Calculated properties

At the CCSD(T)//ωB97X-D3(BJ) level, the dissociative attachment of a free electron to SeCl(NiPr$_2$) (gas phase, products Se(NiPr$_2$)⁻ and Cl) (remark: not checked against measurements) shows a thermochemical threshold energy at 0 K of 1.13 eV.
According to PBEsol ΔSCF on r2SCAN+rVV10 geometries, an F atom (bonded to Mo, and to Zn of the surface) of intact adsorbed MoF6 on hydroxylated wurtzite ZnO(0001), with 5.6 bridging OH per nm² (coverage 0.92 per nm²) (remark: its lab check passed, but had no case like this; the slab has an unscreened polarization field; partly dissociated, with a bond stretched by over 18%; the slab's own field lowers the top's lines by roughly 0.2 eV against the substrate's; a bond of the surface opens) has a core-level F 1s binding energy (from the vacuum level of the adsorbate-free surface, calibrated to one measured line) of 687.20 eV.
According to HSE06 on r2SCAN geometries, substitutional Te on the Sb site at the Sb-core 90° Shockley partial in gallium antimonide (F$\bar{4}$3m) (Burgers vector 1/6⟨112⟩, line along ⟨110⟩, glide plane (111), core structure: glide set, with the double-period reconstruction, one defect per 17.3 Å of line) (remark: the same calculation in r2SCAN missed its lab check in Si; includes the potential of a charged line, which depends on the cell; an electronic state is unsure) has a binding energy to the dislocation (positive if they attract, Fermi level at mid-gap, charge -1 at the core and +1 in the bulk) of 0.51 eV.
According to HSE06 hybrid DFT, C incorporated on the O sublattice next to Ge incorporated on the Ga sublattice (C$_{\mathrm{O}}$–Ge$_{\mathrm{Ga}}$) in β-gallia (charge 0, spin 1/2, on the Ga site with 4 O at a mean 1.84 Å and the O site with 3 Ga at a mean 1.87 Å, about C1 symmetry, nucleus: O with 3 Ga at 1.85 to 1.94 Å, 2.75 Å from the atom with the most spin) has a net p spin on the atom (in its PAW sphere) of 0.035 electrons.